Computed values

With PBEsol, we obtain for Ta₂ZrC₃ (I4/mmm, tetragonal) a ρ_calc of 11.79 g/cm^3, a mean nearest-neighbor separation of 2.225 Å, a cell parameter a of 3.193 Å, a unit-cell parameter c of 13.51 Å and a ⟨dNN⟩ (Ta site, 6-fold coordination) of 2.249 Å.
With PBEsol, we obtain for cubic BaF₂ (Fm3̄m, cubic) (-1.5% uniaxial strain along [110]) a ρ_calc of 4.996 g/cm^3, a mean nearest-neighbor separation of 2.656 Å, a shortest Ba–neighbor distance in the first coordination shell of 2.656 Å, a longest center-to-vertex distance in the Ba coordination polyhedron of 2.675 Å and a mean transverse strain ε_trans of 0.482 %. Measurements on unstrained BaF2 (fluorite, Fm-3m) find a density of 4.83 g/cm³.